DFT results

## RuSi (ruthenium monosilicide) in Pm$\bar{3}$m, no. 221, I trapped at a vacancy of Si, I coordinated by 8 Ru and 6 Si
PBEsol on rescaled r2SCAN geometries results
remark: not checked against measurements; the small cell strains the interstitial, raising its energy
binding energy of interstitial I to the vacancy (positive if they attract, without zero-point energy): 6.74 eV
binding energy of interstitial I to the vacancy (positive if they attract, with zero-point energy from r2SCAN): 6.74 eV

## Ge–Si bond cleavage in GeH$_{3}$-SiH$_{3}$ (a cluster model of SiGe) by HF together with H$_{3}$O⁺ in aqueous solution, 3 further explicit waters, etchant at 1 mol/L, its parts already together, an alternative to the lowest path found, dissociative path
ωB97M-V/C-PCM//B3LYP-D4 results
remark: this method missed its lab check; rough, as a constrained structure stands in for a saddle; ωB97M-V's barriers for Ge and SiGe are far above those from measured etch rates
Gibbs energy barrier at 25 °C (largest rise from the reactants or any minimum reached first): 204.1 kJ/mol

## TiSi$_{2}$ (titanium disilicide) in Cmcm, no. 63, interstitial Au atom ($\mathrm{Au_{i}}$)
PBEsol on r2SCAN geometries results
remark: not checked against measurements
solution energy (against bulk Au): 3.97 eV

## ScAl$_{7}$N$_{8}$ in Cm, no. 8, interstitial Au atom ($\mathrm{Au_{i}}$), ordered alloy
DD-RSH-CAM results
remark: a lower state may be missing; spin-orbit coupling matters here, and is left out; less sure for a partly filled d or f shell; a charge may not be stable; this method missed its lab check
transition level above valence band (-2/-3): 5.90 eV
transition level below conduction band (-2/-3): 0.10 eV

## Ga-Zn-O in the amorphous phase (Ga:Zn at. ratio 1:1), O atom (bonded to 1 Ga and 2 Zn; 3.55 Å from the defect) at an O vacancy (charge +2; the missing O was bonded to 2 Ga and 1 Zn; nearest metals Ga at 2.0 Å, Ga at 2.1 Å, Zn at 2.5 Å, Ga at 3.3 Å and Ga at 3.4 Å)
DFT (r2SCAN) results
remark: such values missed their lab check; a learned potential made the glass
quadrupole coupling C_Q of ¹⁷O: 5.04 MHz
field-gradient asymmetry η: 0.14

## P diffusion along the coincident-site Cu(111)/Si$_{3}$N$_{4}$(0001) heterointerface (β-Si$_{3}$N$_{4}$), 9:1 supercell match, relative rotation 0°, with the strain (-0.3% and -0.3%) applied to Si$_{3}$N$_{4}$
DFT (r2SCAN) results
remark: this method missed its lab check; an idealized interface
segregation energy from its most stable site in bulk Cu (negative if bound): -0.53 eV

## MgZnO$_{2}$ (Pmc21) with W replacing 12.5% of the Zn atoms, i.e. 2.6×10²¹ W atoms per cm³, ordered alloy, periodic neutral dopants, undoped r2SCAN lattice, site symmetry m, no SOC
TASK on r2SCAN geometries results
remark: not checked against measurements; the host is distorted throughout the cell; another form is close in energy, and other methods may prefer it; the valence band edge is ill-defined
theoretical mean energy of the second-lowest majority-spin impurity band in the gap (above the valence band edge): 2.76 eV
theoretical bottom of the second-lowest majority-spin impurity band in the gap (above the valence band edge): 2.64 eV
theoretical top of the second-lowest majority-spin impurity band in the gap (above the valence band edge): 2.87 eV
filling of the second-lowest majority-spin impurity band in the gap: 100 %
share on W of the second-lowest majority-spin impurity band in the gap: 72 %
share on W's neighbors of the second-lowest majority-spin impurity band in the gap: 16 %

## amorphous In-Ga-Zn-O (In:Ga:Zn = 2:1:3), Zn atom (bonded to 5 O at 2.00 to 2.17 Å), pristine, quenched model 6
LAK on r2SCAN geometries results
remark: such values missed their lab check; a learned potential made the glass
quadrupole coupling C_Q of ⁶⁷Zn: 11.7 MHz

## the gas-phase protolysis NiCl2 + H2O2 → Ni(OOH)Cl + HCl
collision-limit rate theory on PBE0-D3(BJ)//ωB97X-D3(BJ) results
remark: the same calculation in ωB97M-V missed its lab check on rates; no saddle was found, and the real rate may be far lower
log10 of an upper bound on the rate constant in cm³ molecule⁻¹ s⁻¹ (100 °C, high-pressure limit): -15.3
log10 of an upper bound on the rate constant in cm³ molecule⁻¹ s⁻¹ (200 °C, high-pressure limit): -13.9
log10 of an upper bound on the rate constant in cm³ molecule⁻¹ s⁻¹ (300 °C, high-pressure limit): -13.0
log10 of an upper bound on the rate constant in cm³ molecule⁻¹ s⁻¹ (400 °C, high-pressure limit): -12.3

## breakup of surface-bound HCOOH into adsorbed HCO and OH fragments on the (110) face of molybdenum already carrying 2.7 N(CH$_{3}$)$_{2}$ per square nanometer, periodic surface cell of 1.12 square nanometres
optB88-vdW//rev-vdW-DF2 results
remark: the same calculation in rev-vdW-DF2 missed its lab check on clean surfaces' barriers; any barrier to entering the layer is left out
energy of the transition state relative to the gas-phase reactant: -1.48 eV

## gas-phase abstraction Zr(N(CH$_{3}$)$_{2}$)4 + H → Zr(CH$_{3}$NCH$_{2}$)(N(CH$_{3}$)$_{2}$)3 + H$_{2}$
transition-state theory with Eckart tunneling on ωB97M-V//ωB97X-D3(BJ) results
remark: not checked against measurements
log10 of the reaction probability per collision (100 °C, high-pressure limit): -3.3
log10 of the reaction probability per collision (200 °C, high-pressure limit): -2.9
log10 of the reaction probability per collision (300 °C, high-pressure limit): -2.7
log10 of the reaction probability per collision (400 °C, high-pressure limit): -2.5

## In-Ga-O in the amorphous phase (In:Ga at. ratio 1:1), In atom (bonded to 5 O; 3.44 Å from the defect) at interstitial H (charge -1; as a hydroxyl; nearest metals Ga at 2.3 Å, Ga at 2.5 Å, In at 2.5 Å, In at 3.2 Å and In at 3.2 Å)
DFT (r2SCAN) results
remark: not checked against measurements; a learned potential made the glass; metals trap two of the electrons, and in HSE06 such forms are almost never as stable as charge +1; includes a lasting rearrangement of the glass; without the cell's charged background, about 0.2 eV higher per unit of positive charge; with the core hole its sign may differ
initial-state In 1s binding-energy shift (relative to its element's mean in the defect-free film): 0.26 eV
initial-state In 1s binding-energy shift (relative to the same atom without the defect): -0.04 eV

## one He atom on free-standing graphene with a four-atom hole (one C and its three neighbours)
r2SCAN+rVV10 results
remark: r2SCAN+rVV10 missed its lab check on the few such cases measured
energy relative to the free gas (at the transition state for passing through): 0.59 eV
adsorption energy (in its physisorption well, negative if bound): -0.014 eV
barrier to pass through the sheet from its physisorption well: 0.61 eV

## m-ZrO$_{2}$ ($\bar{1}$11) slab in vacuum (P21/c, 5 cation layers), 6 H$_{2}$O adsorbed on each surface per 44 Å² cell
r2SCAN+rVV10 results
remark: not checked against measurements; some molecules are loosely bound and turn easily; sensitive to the arrangement of H
change in ionisation energy from the bare film (from the bulk band edge, mean of both faces): -1.53 eV

## monoclinic hafnium(IV) oxide, Sn–Si complex ($\mathrm{Sn_{Hf}}$–$\mathrm{Si_{Hf}}$), charge -1, spin 1/2, about C1 symmetry, nucleus: Hf with 7 O at 2.05 to 2.26 Å, 4.02 Å from the atom with the most spin
hybrid DFT (HSE06) results
remark: this charge is never the stable one
net spin on the atom (in its Voronoi cell): 0.007 electrons
net p spin on the atom (in its PAW sphere): 0.001 electrons
net d spin on the atom (in its PAW sphere): 0.006 electrons

## C at the Σ9 (114)[1-10] symmetric tilt grain boundary in fcc Ir, 0.8 solute atoms per nm²
DFT (PBEsol) results
remark: the same calculation in r2SCAN missed its lab check; a lower structure may exist
segregation energy from its most stable site in bulk Ir (negative if bound) (most stable site): -1.65 eV